Simulation summary

Calculations on tin vanadium oxide (SnVO₂) (Cmcm) with r²SCAN+U+rVV10 yield an E_form of -1.81 eV per atom.
With DFT-r2SCAN, we obtain for CaNiSnN2 (R3m) an E_form of -0.28 eV per atom.
With r²SCAN+rVV10, we obtain for zirconium tantalum vanadium oxide (ZrTaVO₇) (P2₁/m) an E_form of -3.08 eV per atom.
Calculations on V3MoAl2C2 (P63/mmc) with DFT-r2SCAN yield an E_form of -0.49 eV per atom.
Calculations on titanium niobium carbide (Ti₂Nb₃C) (P1̄) with DFT-r2SCAN yield an E_form of -0.35 eV per atom.
With DFT-r2SCAN, we obtain for Pd₇Pt₆Cu₁₉ intermetallic (Fm3̄m) an E_form of -0.13 eV per atom.
With r²SCAN+rVV10, we obtain for CsBa₃PbBi intermetallic (Pmc2₁) an E_form of -0.81 eV per atom.
Calculations on La3MoS6 (P2/m) with r²SCAN+rVV10 yield an E_form of -1.94 eV per atom.
Calculations on Lu4O5 (P-3) with DFT-r2SCAN yield an E_form of -3.49 eV per atom.
Calculations on gallium vanadium oxide (Ga₃VO₆) (P1̄) with r²SCAN+U yield an E_form of -2.26 eV per atom.
Calculations on FeBe3 (Pmmn) with DFT-r2SCAN yield an E_form of -0.08 eV per atom.
Calculations on ScGe₃As₅ (P3m1) with r²SCAN+rVV10 yield an E_form of -0.36 eV per atom.
With r²SCAN+rVV10, we obtain for HfRuTaO7 (P21/c) an E_form of -2.60 eV per atom.
Calculations on tin oxide (Sn₃O₅) (P2₁/c) with r²SCAN+rVV10 yield an E_form of -1.81 eV per atom.
Calculations on Mg7NiMn6O14 (P4mm) with r²SCAN+U yield an E_form of -2.44 eV per atom.
Calculations on neodymium titanium telluride (NdTiTe₃) (C2/m) with HSE06+D3 yield an E_form of -1.32 eV per atom.
With DFT-r2SCAN, we obtain for platinum germanide (Pt₃Ge₅) (Pmn2₁) an E_form of -0.36 eV per atom.
Calculations on AuAlWO6 (P21/c) with DFT-r2SCAN yield an E_form of -1.89 eV per atom.
Calculations on SnOS (P1̄) with r²SCAN+rVV10 yield an E_form of -1.08 eV per atom.
Calculations on titanium tantalum nitride (Ti₂TaN₂) (C2/m) with DFT-r2SCAN yield an E_form of -1.56 eV per atom.
With r²SCAN+U, we obtain for gold hafnium titanium oxide (AuHfTiO₅) (P2₁/c) an E_form of -2.66 eV per atom.
Calculations on Mn₃Cu₂Be₁₁ intermetallic (Pm3̄m) with DFT-r2SCAN yield an E_form of -0.04 eV per atom.
Calculations on SbSiSe₄ (R3̄m) with r²SCAN+rVV10 yield an E_form of -0.23 eV per atom.
With DFT-r2SCAN, we obtain for lanthanum magnesium silicide (LaMgSi₂) (P3̄m1) an E_form of -0.48 eV per atom.